Computed values

Calculations on one impact of a neutral 15 eV Ar atom on F-modified Si(100) (13.5 F nm⁻² added to the bare p(2×2) buckled-dimer reconstruction) (incident along the normal, on a line that passes 0.72 Å from F 1.0 Å above the top and 1.81 Å from Si 0.2 Å below the top, slab at 0 K) with r2SCAN+rVV10 on r2SCAN geometries (remark: not checked against measurements; one trajectory, not a mean) yield a net impact-induced energy change after slab relaxation, counting departed species at rest and taking the unimpacted slab plus free projectile as zero of 1.95 eV.

With r2SCAN, we obtain for one impact of a neutral 75 eV Ar atom on pristine copper (111) surface (incident along the normal, aimed at a point 0.1 Å from the highest Cu atom, on a line that passes 0.10 Å from Cu at the top and 1.36 Å from Cu 2.1 Å below the top, slab at 0 K) (remark: not checked against measurements; the pseudopotentials make the closest collision's repulsion too high; one trajectory, not a mean) a net impact-induced energy change after slab relaxation, counting departed species at rest and taking the unimpacted slab plus free projectile as zero of 1.84 eV.

Calculations on one impact of a neutral 25 eV Ar atom on initially bare monoclinic HfO2(-111), after adding 10.7 HF per nm² (incident along the normal, aimed at a point 0.1 Å from the highest Hf atom, on a line that passes 1.08 Å from F 1.5 Å above the top and 1.79 Å from F 0.9 Å above the top, slab at 0 K) with r2SCAN+rVV10 on r2SCAN geometries (remark: not checked against measurements; a longer run might end differently; one trajectory, not a mean) yield a net impact-induced energy change after slab relaxation, counting departed species at rest and taking the unimpacted slab plus free projectile as zero of 2.74 eV.